| Compound | Space group | System | Method | Result |
|---|---|---|---|---|
| Co$_{8}$Ta$_{3}$Ti | P$\bar{4}$m2 | - | r2SCAN | D(E) averaged from about 0.4 eV below to about 0.4 eV above E$_{F}$ 1.073 states/eV per atom; spin polarisation near the Fermi level 1.47 %; largest local magnetic moment (spin contribution) 1.509 Bohr magnetons |
| Ga$_{3}$PAs$_{2}$ | C2/m | - | PBEsol | D(E) averaged from about 0.4 eV below to about 0.4 eV above E$_{F}$ 0.470 states/eV per atom; modulus of rigidity (Hill average) 29.28 GPa; modulus of elasticity (Hill average) 78.99 GPa; isotropic Poisson ratio (VRH) 0.349; polycrystalline longitudinal sound velocity 4.574 km s⁻¹; transverse acoustic velocity v$_{T}$ in polycrystalline form 2.204 km s⁻¹ |
| ZrFeRhGa | F-43m | neutral Zr-on-Ga antisite, 32-atom cell | LDA | D(E) averaged from about 0.4 eV below to about 0.4 eV above E$_{F}$ 0.483 states/eV per atom |
| TiPd2 | I4/mmm | - | MS2 | D(E) averaged from about 0.4 eV below to about 0.4 eV above E$_{F}$ 0.622 states/eV per atom |